{"compound": "CdTe", "system": "substitutional Mn impurity at the Cd site, 1/16 substitution", "method": "PBEsol", "largest spin moment on one atom [μB]": 4.147}
{"compound": "CdGeSn4S3Se3", "space_group": "P2/m", "method": "PET-OMat-S (machine-learned potential)", "remark": "doubtful: the cell and its end members may not have kept one structure", "energy of mixing from Cd2Sn4S3Se3 and Ge2Sn4S3Se3 in the P2/m structure [meV/atom]": 2.444}
{"compound": "AgBiSCl2(100)", "space_group": "#63", "system": "6.0 Å thick film", "method": "PBEsol", "mean distance to the nearest neighbour [Å]": 2.484, "distance between the film's outermost nuclei [Å]": 5.872, "shortest distance between two atoms [Å]": 2.385}
{"compound": "PbZnTe2", "space_group": "#186", "method": "LDA", "volume [Å³/atom]": 32.6}